rev-vdW-DF2//r2SCAN+rVV10 gives the reaction Hf* + 4 F* + 4 HCl(g) → Hf vacancy + HfCl4(g) + 4 HF(g) at a top Hf atom (originally bonded to 6 F) on HfF$_{4}$($\bar{1}$11) surface (surface unit cell of 1.78 nm²) (remark: r2SCAN+rVV10 missed its lab check on which materials etch) an overall reaction energy, normalized per atom removed of 3.18 eV.
ωB97M-V//r2SCAN+rVV10 gives the reaction Sn* + 4 F* + 2 N2H4(g) → Sn vacancy + SnF4(N2H4)2(g) at a top Sn atom (originally bonded to 6 F) on SnF$_{4}$(001) surface (surface unit cell of 1.65 nm²) (remark: not checked against measurements) an overall reaction energy, normalized per atom removed of 1.64 eV.
HSE06-D3(BJ)//r2SCAN+rVV10 predicts that the etch reaction ZrF4(s) + 4 H2O(g) → Zr(OH)4(g) + 4 HF(g) of crystalline ZrF$_{4}$ [C2/c] (remark: only r2SCAN+rVV10 has a lab check's verdict) has an overall reaction energy, normalized per atom removed of 4.52 eV.
r2SCAN+rVV10 gives the etch reaction 1/2 Y2O3(s) + 3 HCl(g) + 2 N2H4(g) → YCl3(N2H4)2(g) + 1.5 H2O(g) of crystalline Y$_{2}$O$_{3}$ [Ia-3] an overall reaction energy, normalized per atom removed of -1.79 eV.
rev-vdW-DF2//r2SCAN+rVV10 gives the etch reaction ScF3(s) + 3 H2O(g) → Sc(OH)3(g) + 3 HF(g) of bulk ScF3 [Pm-3m] (remark: only r2SCAN+rVV10 has a lab check's verdict) an overall reaction energy, normalized per atom removed of 5.12 eV.
r2SCAN+rVV10 predicts that the etch reaction ZnF2(s) + THF(g) → ZnF2(THF)(g) of crystalline ZnF$_{2}$ [P42/mnm] has an overall reaction energy, normalized per atom removed of 1.95 eV.
HSE06-D3(BJ)//r2SCAN+rVV10 gives the reaction Ti* + 4 F* + 4 HCOOH(g) → Ti vacancy + Ti(HCOO)4(g) + 4 HF(g) at a top Ti atom (originally bonded to 4 O and 2 F) on anatase TiO$_{2}$(101) fluorinated to 10.3 F per nm² (surface unit cell of 1.16 nm²) (remark: r2SCAN+rVV10 missed its lab check on which materials etch) an overall reaction energy, normalized per atom removed of 5.38 eV.
rev-vdW-DF2//r2SCAN+rVV10 gives the reaction Sn* + 4 F* + 3 NH3(g) → Sn vacancy + SnF(NH2)3(g) + 3 HF(g) at a top Sn atom (originally bonded to 5 O and 1 F) on fluorinated rutile SnO$_{2}$(110) (9.3 F/nm²) (surface unit cell of 1.29 nm²) (remark: r2SCAN+rVV10 missed its lab check on which materials etch; sensitive to the slab's thickness) an overall reaction energy, normalized per atom removed of 6.01 eV.